Calculations on InAlP₂ in P-4m2 ((001)-plane biaxial strain: +1%) with PBEsol (remark: without LO-TO splitting) yield an ω_max(Γ) of 407 cm⁻¹.